First-principles data

* uncovered (0001) face of ruthenium, N atom (bonded to 2 C and Mo) of intact adsorbed Mo(NMe2)4, θ = 0.99 nm⁻²: r2SCAN ΔSCF on r2SCAN+rVV10 geometries (remark: its lab check passed, but had no case like this; the hole is probably overscreened in this small cell; a charge-transfer final state, so the main line may lie higher) EB(N 1s) (EF = 0, calibrated to one experimental line) 397.76 eV
* h-BN [P63/mmc], vanadium substituting for B, chemical potentials referenced to the elemental phases: HSE06 hybrid DFT (remark: a hybrid suits this metal reservoir poorly; not checked against measurements) defect formation energy at mid-gap 3.46 eV, ground-state defect charge for EF − EV = Eg/2 0.00 e, energy of formation for net charge +2 with the electron chemical potential at the VBM 1.21 eV, energy of formation for net charge +1 with the electron chemical potential at the VBM 1.44 eV, energy of formation for net charge 0 with the electron chemical potential at the VBM 3.46 eV, energy of formation for net charge -1 with the electron chemical potential at the VBM 8.05 eV
* amorphous Hf2Si2O5N2, reaction Hf-N + HF → Hf-F + H-N of one molecule with one Hf-N bond, at one 2.21 Å bond picked for a low transition state, with the attacked Hf bonded to 3 O and 4 N, and the leaving N to 2 Si and 2 Hf at angles of 94°, 94° and 142° to the bond: r2SCAN+rVV10 (remark: a learned potential made the glass; other bonds change too; the molecule splits at another bond first; the attacked bond doesn't fully break) ZPE(products) − ZPE(free reactant molecule) − ZPE(empty glass) 0.12 eV
* gas-phase dissociative ionization e⁻ + Fe(CO)4(NCMe) → Fe(CO)3(NCMe)⁺ + CO + 2 e⁻, NCMe: acetonitrile: r2SCAN-D4//ωB97X-D3(BJ) (remark: not checked against measurements; the double hybrid and the other functionals disagree; a ground state's spin is unsure) thermodynamic threshold (T = 0 K) 8.43 eV